rhombohedral SnCdHg$_3$S$_5$ (No. 160) | rSCAN (remark: doubtful) | hole mass (harmonic mean over directions) 0.299 m_e
orthorhombic HfPbGe$_2$O$_8$ (No. 35) | DFT-LDA | hole mass (harmonic mean over directions) 1.741 m_e
RbKCaPbO4 (P2/m) | HLE17 | hole mass (harmonic mean over directions) 1.743 m_e
Mg4CdO5 (I4/m) | mTASK (remark: doubtful) | hole mass (harmonic mean over directions) 1.494 m_e
SnPt2S2Se4 (C2) | mTASK | hole mass (harmonic mean over directions) 0.766 m_e
rhombohedral potassium hexafluoroiodate (KIF$_6$) (No. 148) | rMS-RPBEl (remark: doubtful: this method may have relaxed the cell to another structure than the given one) | hole mass (harmonic mean over directions) 5.070 m_e
RbCu3Se2 (P-3m1) | r2SCAN meta-GGA | hole mass (harmonic mean over directions) 0.597 m_e
trigonal BeZn$_2$S$_2$Se (No. 156) | DFT (PBEsol) | hole mass (harmonic mean over directions) 0.352 m_e | shear modulus (Hill average) 36.41 GPa | Young's modulus (Hill average) 94.50 GPa | elastic constant C11 128.6 GPa | elastic constant C12 51.60 GPa
rhombohedral Pb$_4$CdSTe$_4$ (No. 160) | rev-vdW-DF2 | hole mass (harmonic mean over directions) 0.201 m_e
monoclinic Be$_2$SnGeP$_2$As$_2$ (No. 5) | TPSS | hole mass (harmonic mean over directions) 0.206 m_e
tetragonal RbKCaH$_4$ (No. 107) | DFT (PBEsol) (remark: doubtful) | hole mass (harmonic mean over directions) 1.896 m_e
orthorhombic gallium vanadate (GaVO$_4$) (No. 63) | N12 | hole mass (harmonic mean over directions) 1.901 m_e
Pb4SnS4Se (R-3m) | r2SCAN meta-GGA (remark: doubtful) | hole mass (harmonic mean over directions) 0.121 m_e
rhombohedral Os$_4$Si$_3$Ge (No. 146) | DFT (PBEsol) | hole mass (harmonic mean over directions) 1.024 m_e | shear modulus (Hill average) 82.69 GPa | Young's modulus (Hill average) 220.8 GPa | elastic constant C11 387.2 GPa | elastic constant C12 162.2 GPa
AgIn2S3I (Cm) | r2SCAN+SOC (remark: doubtful) | hole mass (harmonic mean over directions) 1.319 m_e
Al3NbO7 (Cmcm) | r2SCAN+D3(BJ)-ATM | hole mass (harmonic mean over directions) 2.116 m_e